Task: estimate the DFT (PBEsol) result for polar orthorhombic (Pca21) HfO2 with Gd on 6.25% of the cation sites and compensating vacancies on 1.56% of the O sites ((111) film at -1% biaxial strain, one quasi-random Hf30Gd2O63 cell, uniform polarization reversal with the polar and spacer layers swapping roles) (remark: the same calculation in r2SCAN+rVV10 missed its lab check; real films switch at far lower fields).
Answer: Ec,int from the path's maximum slope, forward direction 13.7 MV/cm and intrinsic coercive field from max. dE/dP along the path, backward switching 10.1 MV/cm

Q: What does one-shot HSE06 on r2SCAN+rVV10 orbitals and geometries give for an unsupported (01-11) film of hexagonal (P-3m1) La2O3, 6 cation layers thick (3.9 × 3.9 × 6.1 Å cell setting, 2×1 lateral supercell, uptake of 8 H2O per 55 Å² of each surface) (remark: the same calculation in r2SCAN+rVV10 missed its lab check)?
A: The surface energy γ (mean of both faces, relative to the crystal and free H2O at 0 K) is -1.15 J/m2 and the adsorption energy per H2O relative to the bare film (negative if favorable) is -0.779 eV.

Q: What does RPBE//r2SCAN+rVV10 give for the reaction Pb (adatom) + Si (top layer) → Pb (top layer) + Si (adatom) (an adatom's exchange into the top layer) on clean Si0.75Ge0.25(001)-2×1, strained to the lattice of Si (−1.0%) (2.36 nm² cell) (remark: not checked against measurements; a structure isn't fully relaxed; one random arrangement of the alloy)?
A: The energy barrier is 1.31 eV and the reverse barrier is 0.93 eV.

Q: What does LAK on r2SCAN geometries give for an O atom (bonded to 1 In, 1 Ga and 1 Zn; 3.08 Å from the defect) at interstitial H (charge +1; as a hydroxyl; nearest metals Zn at 2.3 Å, Zn at 2.5 Å, Ga at 2.7 Å, Ga at 3.0 Å and In at 3.0 Å) in a-InGaZnO4 (cooling rate 270 K/ps) (remark: such values missed their lab check; a learned potential made the glass)?
A: The nuclear quadrupole coupling constant C_Q of ¹⁷O is 3.97 MHz.

Task: estimate the PBEsol on HSE06 geometries result for the Ti_{Al}–O_{N} center in w-aluminum nitride (charge +1, spin 1/2, about Cs symmetry, nucleus: Al with 4 N at 1.88 to 1.89 Å, 3.23 Å from the atom with the most spin).
Answer: ²⁷Al CQ -1.40 MHz and local spin population from Voronoi analysis 0.012 electrons

Task: estimate the binary-encounter-Bethe (BEB) theory on G0W0 levels//ωB97X-D3(BJ) result for gaseous In(allyl)Me (name: (allyl)(methyl)indium) (remark: not checked against measurements).
Answer: electron ionization (EI) cross-section peak energy 70 eV

Task: estimate the r2SCAN+rVV10 on r2SCAN geometries result for an added rhodium atom in amorphous SiOₓ at x = 1.75 (charge state q = +3, electron chemical potential at midgap, average over the cells' most stable sites) (remark: not checked against measurements; the glass is a bond-switching model; charge or spin leaves the guest in some cells; an electronic state is unsure).
Answer: formation energy in the Rh-rich limit (bulk Rh reference) 9.38 eV and solution energy (atomic Rh reference) 3.59 eV

Task: estimate the r2SCAN ΔSCF on r2SCAN+rVV10 geometries result for a Si atom (in Cl5Si2; bonded to 3 Cl and Si) of reacted Si2Cl6 (split into Cl5FSi2 (with F from the slab, on Hf) and Cl (on Hf)) on amorphous HfO2 with 6.7 F per nm² (coverage 0.84 per nm²) (remark: not checked against measurements; one small patch, and a learned potential made the glass; the surface is metastable, as it has a lower form; other products may be lower).
Answer: ΔBE(Si 2p3/2) vs. Si bonded to 3 Cl and Si in Si2Cl6(g) -0.10 eV, initial-state contribution to the Si 2p3/2 core-level shift relative to Si bonded to 3 Cl and Si in gas-phase Si2Cl6 0.69 eV and core-hole screening contribution to the Si 2p3/2 binding energy shift with respect to Si bound to 3 Cl and another Si in gaseous Si2Cl6 -0.79 eV

Q: What does r2SCAN with HSE06 band edges give for the point defect P_{O} in distorted-rutile niobium dioxide (I4_1/a) (at the 16f Wyckoff position with 3 Nb nearest neighbors averaging 2.04 Å, under the most favorable growth conditions for the defect, Δμ_P = -0.87 eV and Δμ_O = -3.52 eV with respect to the pure elements) (remark: not checked against measurements)?
A: The energy of formation for net charge 0 with the electron chemical potential at the VBM is 3.69 eV.

Task: estimate the RPBE-D3//r2SCAN+rVV10 result for SiH(NMe2)3 adsorbed on a free monolayer of WS2 (coverage 0.72 per nm², intact) (remark: not checked against measurements).
Answer: Ead (negative values indicate attraction to the surface) -0.70 eV

Task: estimate the r2SCAN meta-GGA result for the point defect Pd_{Zr} in m-zirconia (overall spin moment 1 μB when the defect charge is -1, 0 μB when it is -2, metastable arrangement when it is -1).
Answer: mass-weighted lattice relaxation ΔQ between the -1 and -2 charge states 5.02 amu^½ Å and ΔR_max between charge states -1 and -2 0.41 angstrom

Q: What does DD-PBE0 give for interstitial H in amorphous In-Al oxide (In:Al = 2:1) (mean over sites) (remark: a learned potential made the glass; not checked against measurements; some of its traps are shallow in r2SCAN, and may ionise in a larger cell)?
A: The (+/−) thermodynamic transition level below the conduction band edge is -0.12 eV and the (+1/-1) charge transition level below the conduction band minimum, after any downhill hop in each charge state is -0.12 eV.

Q: What does TASK on r2SCAN geometries give for InAlP2 (P-4m2) with a substitutional Zn concentration of 3.4×10²⁰/cm³ (3.12% of In lattice sites) (non-SOC calculation, ordered alloy host at its undoped r2SCAN lattice constants, periodic neutral impurity array) (remark: the same calculation in HSE06 missed its lab check; the band edge that is followed isn't the host's outermost in this method)?
A: The computed Eg(doped) − Eg(undoped), taken between host-like band edges is -0.018 eV.

Task: estimate the r2SCAN meta-GGA result for substitutional Se at the Σ5(210)[001] symmetric tilt grain boundary in fcc Cu (one Se atom per 0.14 nm² of GB area, tension normal to the GB at 0 K, lateral lattice parameters fixed, 30-site bicrystal, minimum width 3.6 Å, GB spacing 12 Å) (remark: not checked against measurements).
Answer: last normal stress before it first gives way 6.1 GPa

Q: What does RPBE give for Ge transport along the (10-12)/[1-210] symmetric tilt grain boundary in hexagonal close-packed Ru (remark: the same calculation in r2SCAN missed its lab check)?
A: The ΔE_sub of Ge relative to the most stable Ge state there is 0.00 eV, the ΔE(Ge_Ru–V_Ru) vs. the lowest-energy Ge configuration there is 1.09 eV and the energy of interstitial or interstitialcy Ge above the most favourable Ge configuration there is 3.14 eV.

Q: What does HISS give for a germanium vacancy (V_Ge) near the interface of SiO2 with (110)-oriented Si0.75Ge0.25 biaxially strained to match silicon (interface 2, 2.6 Å into Si0.75Ge0.25, 4×Si coordination) (remark: one site in one model; includes a wider rearrangement of the stack; the defect moves or rebonds away from this site; not converged with the cell's size; the same calculation in HSE06 missed its lab check)?
A: The effective U for charge state -1 is 0.32 eV.

Task: estimate the B3LYP-D4/C-PCM result for the second transition state for breaking the Si-N bond between SiF3 and N(SiH3)2 by F⁻ ion in water, in a cluster model of silicon nitride (1 further explicit water, etchant at 1 mol/L, associative path; at this point: Si-O forms).
Answer: r(Si–N_leaving) 1.755 angstrom, magnitude of the imaginary wavenumber 61 cm⁻¹, length of the forming Si–O bond 2.683 angstrom and attack angle relative to the bond to the leaving group 180 degrees

Task: estimate the rev-vdW-DF2 result for solid Hf(C6H6NO)2(OtBu)2 (C6H6NO has SMILES [O-]Cc1ccccn1) (hypothetical molecular crystal isostructural with its titanium counterpart, space group P21/c, 8 formula units per primitive cell) (remark: this method missed its lab check on differences between like compounds; this functional's sublimation energies depend on the pseudopotentials).
Answer: magnitude of the static lattice energy (vibrations neglected) 155.9 kJ mol⁻¹, ΔH_subl at 298 K (est., static energy less 2RT) 150.9 kJ mol⁻¹, cohesive energy of the crystal relative to unrelaxed molecules 166.0 kJ mol⁻¹ and molecular relaxation energy (gas-phase minimum minus isolated molecule at its crystal geometry) -10.1 kJ mol⁻¹

Q: What does binary-encounter-Bethe (BEB) theory on G0W0 levels//ωB97X-D3(BJ) give for gaseous GeCl3(OtBu) (name: (tert-butoxy)trichlorogermane) (remark: not checked against measurements)?
A: The total electron impact ionisation cross-section at 12 eV is 0.143 Å², the total electron impact ionisation cross-section at 15 eV is 2.61 Å², the total electron impact ionisation cross-section at 20 eV is 8.60 Å², the total electron impact ionisation cross-section at 30 eV is 17.2 Å², the total electron impact ionisation cross-section at 50 eV is 24.2 Å² and the total electron impact ionisation cross-section at 70 eV is 25.6 Å².

Task: estimate the PBEsol ΔSCF on r2SCAN+rVV10 geometries result for a surface Mg atom (bonded to 5 O, and to N of the adsorbate; 0.1 Å above the adsorbate-free surface's top heavy atom; Mg-O 2.03 to 2.31 Å, Mg-adsorbate N 2.45 Å) beside intact adsorbed W(NtBu)2(NMe2)2 on clean (100) surface of MgO (at a coverage of 0.57/nm²) (remark: its lab check passed, but had no case like this; its calibration, in a metal, may not carry over).
Answer: Mg 2p3/2 core ionization energy (relative to the vacuum level of the surface with no adsorbate, calibrated using one experimental peak) 53.62 eV

Task: estimate the ωB97X-D3(BJ) result for the transition state of the gas-phase reaction MoCp2 + Si(NH2)(OSiH3)3 → MoH(NHSi(OSiH3)3)Cp2 (singlet path; second reactant: a molecular model of an amino group on oxide; surface modeled: silicon oxynitride).
Answer: d(H–N) of the breaking bond 1.35 angstrom, breaking-bond H-N MBO 0.35, length of the forming Mo–H bond 1.75 angstrom, Mayer bond order (MBO) of the Mo–H bond being formed 0.52, length of the forming Mo–N bond 2.24 angstrom and Mayer bond order (MBO) of the Mo–N bond being formed 0.37

Task: estimate the r2SCAN molecular dynamics result for a recoiling Al atom in AlF3 (α-AlF3 structure, bonded to 6 F, 176-atom cell at 0 K, kicked along [-0.28 1 -0.72 -0.28], 24° from pointing at a bonded neighbour, on a line that passes 0.8 Å from the F atom 1.6 Å ahead, one trajectory after a recoil of 74 eV).
Answer: primary knock-on atom (PKA) kinetic energy Ek at a simulation time of 35.96 fs 0.67 eV, primary knock-on atom (PKA) kinetic energy Ek at a simulation time of 54.44 fs 0.62 eV, primary knock-on atom (PKA) kinetic energy Ek at a simulation time of 80.94 fs 1.86 eV, primary knock-on atom (PKA) kinetic energy Ek at a simulation time of 120.56 fs 0.46 eV, primary knock-on atom (PKA) kinetic energy Ek at a simulation time of 180.64 fs 0.69 eV and primary knock-on atom (PKA) kinetic energy Ek at a simulation time of 270.37 fs 0.15 eV

Task: estimate the HSE06-D3(BJ)//r2SCAN+rVV10 result for the reaction O-Ru(C5H5)* + H2O → O-Ru(OH)* + CpH (co-reactant's ligand exchange; following O-H* + RuCp2 → O-Ru(C5H5)* + CpH; the grafted Ru is bonded to one O and one OH of the surface) on α-cristobalite SiO2(101) with 4.9 single silanols per nm² (1.63 nm² cell) (remark: not checked against measurements; the product has a lower form).
Answer: reaction energy from separated reactants to separated products 2.34 eV, reaction energy from separated reactants to adsorbed products, before desorption 0.23 eV and desorption energy of the gaseous product 2.11 eV

Task: estimate the r2SCAN meta-GGA result for S substituting for Si at the coincidence interface of tetragonal MoSi2(110) with bcc Ta(110) (Si-site substitution (most open site), one solute atom every 1.06 nm², 3:7 lattice match of surface cells, rotated 24.7°, Ta under 1.4% and -3.1% strain) (remark: not checked against measurements; an idealized interface, with no sites tried inside the Ta).
Answer: E_seg relative to a substitutional site in bulk MoSi2 (negative if bound) -0.86 eV

Task: estimate the B3LYP-D4/C-PCM result for the second transition state in the aqueous cleavage of the B-O bond of B(OH)2-OSi(OH)3 (a cluster model of borosilicate glass) by HF2⁻ (2 further explicit waters, etchant at 1 mol/L, associative path; at this point: B-O breaks and H transfer).
Answer: r(B–O_leaving) 1.952 angstrom and magnitude of the imaginary wavenumber 230 cm⁻¹

Task: estimate the r2SCAN meta-GGA result for the V_{N}–B_{Ga} center in wurtzite gallium nitride (P6_3mc) (charge +1, C3v symmetry, atom: the defect's B, with 3 N as neighbours).
Answer: on-site force constant along the stiffest axis (all other atoms fixed) 26.2 eV/Å², on-site IFC (intermediate axis, other atoms fixed) 25.3 eV/Å² and lowest eigenvalue of the single-atom Hessian (all other atoms frozen) 15.7 eV/Å²

Task: estimate the r2SCAN+rVV10 result for perovskite BaZrO3 with 1 Zr substituting for Ba and 1 Ba vacancy per 8 formula units (minimum-energy arrangement among those tried, cell and ions relaxed to zero stress, Pmm2) (remark: not checked against measurements).
Answer: mean Ba–X distance (X = bonded atom) 2.858 angstrom, shortest Ba–X bond (X = any bonded atom) 2.641 angstrom, effective coordination number (ECN) of barium 10.3, maximum Ba displacement from the ideal position 0.34 angstrom, mean Zr–X distance (X = bonded atom) 2.115 angstrom and shortest Zr–X bond (X = any bonded atom) 2.037 angstrom

Q: What does r2SCAN meta-GGA give for Ga on Si's site next to interstitial C in 4H-SiC (P63mc) (4H polytype, charge +1, on the Si site with 4 C at 1.89 to 1.90 Å and the C site with 4 Si at 1.89 Å) (remark: such values missed their lab check)?
A: The initial-state ΔBE(C 1s) vs. defect-free crystal (single atom at r = 4.0 Å from defect center) is 0.60 eV.

Task: estimate the PBE0-D3(BJ)/SMD//B3LYP-D4 result for aqueous Si-O scission with F⁻ as the etching species (SiF3-OSiH3 cluster for SiO2) (1 M etchant, 4 more waters treated explicitly, associative channel) (remark: this method missed its lab check).
Answer: effective activation Gibbs energy at 25 °C (maximum rise above the lowest preceding minimum, reactants included) 34.1 kJ mol⁻¹ and log10 of the pseudo-first-order Eyring rate constant per bond in s⁻¹ at 25 °C and 1 mol/L etchant 6.8

Q: What does r2SCAN meta-GGA give for one impact of a neutral 50 eV Ar atom on β-Si3N4(0001) (6.0 NH2, 6.0 NH per nm²) after NH2 → Cl exchange at 6.0 per nm² (normal incidence, aimed 0.1 Å from the highest Si atom, on a line passing 1.00 Å from an Cl 1.7 Å above the top and 0.10 Å from an Si 0.1 Å below the top, slab at 0 K, at the moment of greatest force on the projectile) (remark: not checked against measurements; one trajectory, not a mean)?
A: The system potential energy measured from that of the unperturbed target and the free projectile is 16.18 eV.

Task: estimate the rev-vdW-DF2 result for the reaction RhCl(PF3)2* → RhCl(PF3)* + PF3* on Rh(211) precovered with 7.9 O per nm² (1.78 nm² cell) (remark: this method missed its lab check on clean surfaces' barriers; the surface itself rearranges; the layer rearranges into a higher form than its reference, and a lower one may exist; it may split as it lands; the barrier may be far too high, as the path may not begin at the reactant's lowest pose).
Answer: activation energy (Ea) relative to the adsorbed reactant state 0.42 eV

Task: estimate the r2SCAN meta-GGA result for an unsupported nanowire of diameter 1.36 nm with its axis along [110], made of tetragonal zirconium trialuminide (I4/mmm) (D023, Al36Zr12 per 48-atom repeat).
Answer: broken-bond fraction of the ideal bulk-truncated structure (bulk bonds ≤ 3.4 Å) 19 % and share of atoms with fewer nearest neighbours than in the bulk (ideal cut) 58 %